Calculations on SiH2 on Ir(111) precovered with 0.25 ML O in fcc sites, (2×2) cell (undissociated, 0.98 molecules/nm²) with vdW-DF2 (remark: at best metastable, as a reacted form is lower in r2SCAN+rVV10; a bond of the surface opens) yield a shortest bond from adsorbate Si to surface Ir of 2.42 Å.

Calculations on SiH3 adsorbed on Si-terminated IrSi(011) (axes b < a < c) precovered with 3.2 (Cp) per nm² (surface cell area 1.57 nm²) with rev-vdW-DF2 yield a shortest Si–Ir bond length between adsorbate and surface of 2.34 Å, a shortest H–Ir bond length between adsorbate and surface of 1.72 Å and a longest Si–H bond in the adsorbed species of 1.78 Å.